Simulation summary

## Ti₂In (space group #194), neutral interstitial C atom (Cᵢ), 36 atoms per supercell, pure elements as reference
SevenNet-l3i5 (machine-learned potential) results
remark: doubtful: the cell, or its vacuum, may be too small for this result
formation energy: -0.9 eV

## NiCo₂Ge₂ (space group #187)
PBEsol results
remark: not the ground state
elastic tensor component C13: 127.2 GPa
elastic tensor component C33: 338.0 GPa
elastic tensor component C44: 70.23 GPa
maximum site-projected spin moment: 0.790 μB
polycrystalline Poisson's ratio ν (Hill average): 0.330
longitudinal sound speed in the polycrystalline material: 5.660 km s⁻¹

## Zr₂TiPtS₈ (space group #10)
rev-vdW-DF2 results
formation enthalpy: -1.3 eV/atom

## LaScPd6 (space group P4/mmm), neutral Sc-on-La antisite, 32-atom cell
r²SCAN results
N(E) within ~0.4 eV of EF: 0.458 states/eV per atom